Calculated properties

Formula, Symmetry, Case, Method, Result
aluminum lead telluride (AlPbTe3), P-31m, -, vdW-DF3-opt2, E_f -0.13 eV/atom
AlInSe2Te, Cm, -1.6% biaxial strain in the (001) plane, TM, DOS within ~0.2 eV of EF 0.096 states/eV per atom
lanthanum nickel palladium arsenide (LaNiPdAs2), I-4m2, +1% biaxial strain in the (110) plane, GGA-PBEsol, unit-cell parameter a 4.197 Å; c-axis length 10.28 Å; theoretical density 8.325 g/cc; average nearest-neighbor distance 2.604 Å; shortest Pd–X distance (X in the first shell) 2.452 Å; maximum distance from Pd to its first-shell neighbors 2.452 Å
MgB2C2, Pnnm, -, PET-OMAD-S (machine-learned potential), E_f -0.15 eV/atom
HfPS, P4/nmm, -, GGA-PBEsol, lowest zone-centre optic mode frequency (negative when imaginary) 74.96 cm-1; phonon contribution to the basal-plane electrical resistivity at 300 K 20.48 μΩ-cm; phonon-limited resistivity along the c axis at 300 K 126.2 μΩ-cm; e-ph coupling constant 0.586; electronic mean free path ℓ at 300 K 5.527 nm
Sr2Mn4PbGe3, Amm2, -, PBEsol+DMFT, largest long-lived d-shell local moment in the paramagnetic state 2.600 μB; maximum instantaneous local moment of a d shell 3.034 μB
SrGeF6, Fm-3m, -, GGA-PBEsol, calculated band gap 6.24 eV
barium rhodium vanadium oxide (Ba2RhVO6), Fm-3m, on the lattice of Ba2RhTaO6, HSE, calculated minimum direct energy gap 1.547 eV
VHf2Si2Ge, Cmmm, -, HSE, calculated band gap 0.00 eV
Sn3HfS3Se5, P3m1, -, rVV10, elastic stiffness c33 34.98 GPa; elastic stiffness c44 8.88 GPa; Poisson's ratio (Hill) 0.269; direction-averaged hole mass mh (harmonic mean) 0.803 m0
Mg4Sc4ZnNi, Cmmm, -, LDA, V/N 19.3 Å³ per atom
PtIn2 intermetallic, I4/mcm, -, N12, E_f -0.42 eV/atom